amorphous InGaZnO4 of low density (5.24 g/cm³), Zn atom (bonded to 4 O; 2.70 Å from the defect) (the higher in coupling of 2 such) at interstitial H (charge +1; as a hydroxyl; nearest metals Zn at 2.7 Å, Zn at 2.7 Å, Zn at 2.7 Å, Zn at 3.5 Å and In at 3.8 Å) by HSE06 on r2SCAN geometries (remark: such values missed their lab check; a learned potential made the glass) -> quadrupole coupling C_Q of ⁶⁷Zn 38.6 MHz